First-principles data

CoHf3S6 [R-3] by r2SCAN -> V/N 19.4 A^3/atom
SrMgSn3 [I-4m2] by r2SCAN -> 5s orbital population per Sn atom (occupied states) 1.6, centre of gravity of the occupied Sn 5s states with respect to the Fermi energy -7.36 eV, 5p orbital population per Sn atom (occupied states) 3.2, centre of gravity of the occupied Sn 5p states with respect to the Fermi energy -2.89 eV
NbPdPt [Cmcm] by r2SCAN -> formation enthalpy -0.65 eV per atom
Na2Pd3O4 [Immm] by r2SCAN shifted to the HSE06 gap -> refractive index na at 589 nm 2.83, RI at 589 nm (along b) 3.12, c-axis refractive index at 589 nm 2.41
Sr2PbF6 [Immm] by HSE06 -> theoretical Eg 6.35 eV
Ag5SbS4Br2 [Amm2] by r2SCAN -> V/N 24.1 A^3/atom
C9H13ClN2O6 [P2_1] by r2SCAN+rVV10 -> formation enthalpy -0.45 eV per atom
KAuCl4 (potassium gold(III) chloride) [P2_1/c] by r2SCAN+rVV10 -> valence-band separation Ev1 − Ev2 0.00 eV